When Ni13Lu4C4 (Cmmm) (r²SCAN geometry, c < a < b setting) is calculated with r2SCAN + Boltzmann transport with a constant mean free path (remark: not checked against measurements), the Δρ⊥/ρ0 (orbital, averaged over three axes, Bλ = 100 T·nm) is 4.0 %, the Δρ⊥/ρ0 (orbital, averaged over three axes, Bλ = 1000 T·nm) is 72 %, the relative resistivity change from orbital motion in a longitudinal magnetic field, averaged over three axes at Bℓ = 100 T nm is 1.5 % and the relative resistivity change from orbital motion in a longitudinal magnetic field, averaged over three axes at Bℓ = 1000 T nm is 22 %.